Compound	Symmetry	Functional	Remark	Energy of formation [eV/atom]
lead iron tantalate	P4/mmm	MS2	not the ground state; doubtful: the run may have ended in a false, metastable or unconverged electronic or spin state	-1.89
Rh4Ru	R-3m	PET-OMat-S (machine-learned potential)	-	0.01
Ba2Cl2CoO2	I4/mmm	r2SCAN+rVV10	-	-2.51
Hf2RuTi	P4/mmm	r2SCAN meta-GGA	-	-0.38